Calculated properties

Task: estimate the HSE06 result for V_As near the Al₂O₃/As-terminated In₀.₅Ga₀.₅As(001) interface (3.8 Å into the In0.5Ga0.5As from interface 1, the upper As-terminated (001) face of In0.5Ga0.5As against Al2O3, at a site bonded to 2 Ga + 2 In) (remark: one site in one model; a metastable level; this method missed its lab check).
Answer: trap energy ET − EV for the +3/+2 transition, with respect to the In₀.₅Ga₀.₅As valence band 0.14 eV, trap depth below the In₀.₅Ga₀.₅As conduction band edge, +3/+2 transition 0.38 eV, defect level (+3/+2) above EV of a-Al₂O₃ 4.20 eV and CTL (+3/+2) depth below the a-Al₂O₃ CBM 1.24 eV